First-principles data

* Ba4Ge2N4Br2ICl [P1]: DFT-LDA (remark: doubtful) hole mass (harmonic mean over directions) 2.232 m_e
* C14H16Cl2N2O6 [P-1], under biaxial strain of +2.4% in the (100) plane: r²SCAN+D4 (remark: doubtful: the result may have an error that comes from the set-up or the analysis) hole mass (harmonic mean over directions) 3.928 m_e
* C16H11BrO [P1]: rVV10 hole mass (harmonic mean over directions) 2.474 m_e
* CaC4O4 [I4_1/amd], -0.8% [100] uniaxial strain: DFT (PBEsol) (remark: doubtful) hole mass (harmonic mean over directions) 2.700 m_e
* SnCaC2O6 [R-3], under biaxial strain of +1.5% in the (0001) plane: HSE06 hybrid DFT (remark: doubtful) hole mass (harmonic mean over directions) 2.703 m_e
* Al4As3Sb [R3m], -1% uniaxial strain along [0001]: N12 hole mass (harmonic mean over directions) 0.260 m_e, energy relative to the unstrained cell 0.941 meV/atom, uniaxial stress, positive in tension -1.219 GPa
* HfAu3NaTe4 [P-43m], under biaxial strain of +2.4% in the (001) plane: r2SCAN meta-GGA hole mass (harmonic mean over directions) 0.341 m_e, energy relative to the unstrained cell 5.138 meV/atom, mean in-plane stress, positive in tension 1.115 GPa
* NiBaO2 [Cmcm], under biaxial strain of +1.6% in the (100) plane: DFT (PBEsol) (remark: doubtful) hole mass (harmonic mean over directions) 1.255 m_e
* Pb4MgSSe4 [I4/m]: DFT (PBEsol) hole mass (harmonic mean over directions) 0.176 m_e
* CdCa2O3 [C2/c]: DFT (PBEsol) (remark: doubtful) hole mass (harmonic mean over directions) 1.585 m_e
* C12H12Cl4N2Ni [P-1], lattice fixed to that of C12H12Cl4N2Pd: r²SCAN+D3(BJ) (remark: doubtful) hole mass (harmonic mean over directions) 4.048 m_e
* GaAgS2 [R-3m], +2.25% shear deformation between [11-20] and [1-100]: r2SCAN meta-GGA hole mass (harmonic mean over directions) 0.579 m_e, energy relative to the unstrained cell 1.112 meV/atom, shear stress 0.776 GPa
* GaLiK2F6 [Fm-3m], 7.5 GPa: HSE06 hybrid DFT (remark: doubtful) hole mass (harmonic mean over directions) 2.365 m_e
* C12H6Te6 [C2/c]: rVV10 hole mass (harmonic mean over directions) 0.831 m_e
* C3H6O [P2_1/c], 3 GPa: rVV10 (remark: doubtful) hole mass (harmonic mean over directions) 4.554 m_e
* CuLuO3 [Pbcm]: r2SCAN meta-GGA hole mass (harmonic mean over directions) 1.142 m_e, median energy of the optical transitions 2.830 eV
* SnZnNa2Se4 [I-42m], 1 GPa: revTPSS hole mass (harmonic mean over directions) 0.587 m_e
* B5H9 [I4mm]: optB88-vdW (remark: doubtful) hole mass (harmonic mean over directions) 1.944 m_e
* PtSnS4 [P-4m2]: LAK (remark: doubtful) hole mass (harmonic mean over directions) 1.062 m_e
* CdZnCu4Si2S4Se4 [P1], +0.5% [010] uniaxial strain: DFT (PBEsol) hole mass (harmonic mean over directions) 0.348 m_e, energy relative to the unstrained cell 0.114 meV/atom, uniaxial stress, positive in tension 0.419 GPa
* C4H10Se [P1], under biaxial strain of +1% in the (010) plane: TASK hole mass (harmonic mean over directions) 4.583 m_e
* Hg4ZnMgS6 [Cm]: DFT (PBEsol) hole mass (harmonic mean over directions) 0.139 m_e
* Al2CuS3I [Cm]: mBJ (remark: doubtful) hole mass (harmonic mean over directions) 2.514 m_e
* C8H6Se2 [P2_1/c], 3 GPa: MGGAC hole mass (harmonic mean over directions) 1.764 m_e
* Zn2SeO [P-4m2]: HSE06 hybrid DFT (remark: doubtful) hole mass (harmonic mean over directions) 0.595 m_e
* AlAsO4 [P1]: MGGAC (remark: doubtful) hole mass (harmonic mean over directions) 7.103 m_e
* ZrSiC2 [P3m1]: revTPSS hole mass (harmonic mean over directions) 0.285 m_e
* CsCl-type SrO, 20 GPa: DFT-LDA hole mass (harmonic mean over directions) 0.722 m_e
* Ga3Al3S6TeSe2 [Cm], under biaxial strain of +3% in the (001) plane: BLYP+D3(BJ) hole mass (harmonic mean over directions) 0.914 m_e
* YPO4 [P6_222]: DFT (PBEsol) (remark: doubtful) hole mass (harmonic mean over directions) 3.088 m_e
* LuCaNaH6 [P-6], under biaxial strain of -0.8% in the (11-20) plane: HSE06 hybrid DFT (remark: doubtful) hole mass (harmonic mean over directions) 1.497 m_e
* ordered Sn1.5Si1.5N4 [C2]: MS2 (remark: doubtful) hole mass (harmonic mean over directions) 1.524 m_e